Simulation summary

At the GGA-PBEsol level, chromium titanium selenide (Cr2TiSe4) (C2/m) shows an enthalpy of formation of -0.70 eV atom⁻¹.
At the r2SCAN-L level, intermetallic TaNi3AlGa (Pmmm) (1 + 1 superlattice) (remark: doubtful: it includes the strain energy of another functional's geometry) shows an enthalpy of formation of -0.40 eV atom⁻¹.
According to PET-OMat-S (machine-learned potential), C15 TiCr2 has an enthalpy of formation of -0.11 eV atom⁻¹.
At the HSE level, Li2SiTe3 (Imm2) shows an enthalpy of formation of -0.62 eV atom⁻¹.
At the GGA-PBEsol level, nickel germanide (NiGe) (P6/mmm) shows an enthalpy of formation of -0.28 eV atom⁻¹.
At the LAK level, calcium rhodium oxide (CaRhO) (P4_2/mmc) (remark: doubtful: it includes the strain energy of another functional's geometry) shows an enthalpy of formation of -1.44 eV atom⁻¹.
At the rev-vdW-DF2 level, ordered Sn0.5Ge0.5Se0.25S0.25Te0.5 (Pm) shows an enthalpy of formation of -0.27 eV atom⁻¹.
According to GGA-PBEsol, intermetallic BaNiPdGa (P2_1/m) (2 + 2 superlattice) has an enthalpy of formation of -0.46 eV atom⁻¹.